Cl-Si(100)(2×1) with one Si-Cl bond on each dimer atom, one impact of a neutral 50 eV Ar atom, incident at 75° from the normal, on a line that passes 1.52 Å from Cl 1.9 Å above the top and 0.90 Å from Cl 1.9 Å above the top, slab at 0 K, depths below the host's highest atom, negative above it by r2SCAN molecular dynamics (remark: one trajectory, not a mean) -> projectile depth at 119.5 fs -5.58 Å
bare W(100) surface, one impact of a neutral 25 eV He atom, θ = 0° from the surface normal, impact parameter b = 1.36 Å (W, top layer) and 1.23 Å (W, depth 1.5 Å), T_slab = 0 K, depth = 0 at the topmost host atom, negative above by r2SCAN molecular dynamics (remark: the slab is thin for this impact; one trajectory, not a mean) -> projectile depth at 12.2 fs 0.64 Å, projectile depth at 14.7 fs 1.18 Å, projectile depth at 19.1 fs 1.86 Å, projectile depth at 27.4 fs 3.91 Å, projectile depth at 42.1 fs 7.72 Å, projectile depth at 54.6 fs 10.87 Å